Calculated properties

Task: estimate the HSE06 result for a Nb substitutional on Ca in fluorite CaF2.
Answer: highest stable charge state 3 e and lowest stable defect charge state -1 e